Simulation summary

HeNb10Ge6 (P-31m, No. 162), treated as non-magnetic; r²SCAN; enthalpy of formation -0.27 eV per atom
Pd4Tl (I4/m, No. 87); r²SCAN; enthalpy of formation -0.20 eV per atom
LaPt6B2 (R-3m, No. 166); r²SCAN; enthalpy of formation -0.73 eV per atom
PdTl2 (Fm-3m); r2SCAN+rVV10; enthalpy of formation -0.13 eV per atom
Mg2Al2O5 (P-3m1); r²SCAN; enthalpy of formation -3.06 eV per atom
B20 OsSi; r²SCAN; enthalpy of formation -0.38 eV per atom; vs experimental value: formation enthalpy = -65.2 kJ/mol (298 K)
alpha-ScO(OH); r²SCAN; enthalpy of formation -2.82 eV per atom; vs experimental value: ScO(OH) (orthorhombic): formation enthalpy = -1093.3 kJ/mol (298 K)
Be2PoTe (Pmc2_1, No. 26); r2SCAN+rVV10; enthalpy of formation -0.28 eV per atom
SiO(SO4) (C2/c); r²SCAN; enthalpy of formation -1.88 eV per atom
Zr2GaGeN (P3m1); r²SCAN; enthalpy of formation -0.94 eV per atom
La2Ir3Al (R-3m, No. 166); GGA-PBE; enthalpy of formation -0.79 eV per atom
La4CO4 (R-3m, No. 166); r²SCAN; enthalpy of formation -2.75 eV per atom
SrAu (Cmcm); GGA-PBE; enthalpy of formation -0.78 eV per atom
V2CP MAX phase; r2SCAN+rVV10; enthalpy of formation -0.81 eV per atom
Ba5Nb2O9(O2) (Cm, No. 8); r2SCANh; enthalpy of formation -2.96 eV per atom
NdZnAsO (R-3m, No. 166); GGA-PBEsol; enthalpy of formation -1.79 eV per atom
Na2CdCl4 (Pbam, No. 55); r2SCAN+rVV10; enthalpy of formation -1.84 eV per atom
LaRh (Cmcm); GGA-PBE; enthalpy of formation -0.71 eV per atom; vs experimental value: formation enthalpy = -113 kJ/mol (298 K, high temperature calorimetry)
orthorhombic LiMgN; r²SCAN; enthalpy of formation -0.78 eV per atom
ThTeF2 (Pmmn, No. 59); r2SCAN+D4; enthalpy of formation -3.32 eV per atom
Y2Cu5As5 (I4/mmm); GGA-PBE; enthalpy of formation -0.52 eV per atom
PtS2 (P2_1/c, No. 14); r2SCAN+D4; enthalpy of formation -0.40 eV per atom; vs experimental value: PtS2 (P-3m1): formation enthalpy = -26.64 kcal/mol (298 K)
LiAlGeSe4 (I222); r2SCAN+rVV10; enthalpy of formation -0.77 eV per atom
Sr2CoFeO6 (I4/mmm); r2SCAN+U; enthalpy of formation -2.06 eV per atom
CaLa2S3F2 (P4/nmm, No. 129); r²SCAN; enthalpy of formation -3.18 eV per atom
ZnZrTa2O8 (P2, No. 3); r²SCAN; enthalpy of formation -3.02 eV per atom
MnPtGe (Pnma, No. 62); r²SCAN; enthalpy of formation -0.48 eV per atom
hexagonal YGaO3 (P6_3cm, No. 185); r²SCAN; enthalpy of formation -2.99 eV per atom
Ir2ZrGa (Fm-3m, No. 225); r²SCAN; enthalpy of formation -0.72 eV per atom
LuIrIn (Pnma, No. 62); r²SCAN; enthalpy of formation -0.79 eV per atom
UFe2As2 (I4/mmm, No. 139); r²SCAN; enthalpy of formation -0.49 eV per atom
BaPt5 (P6/mmm, No. 191); r²SCAN; enthalpy of formation -0.57 eV per atom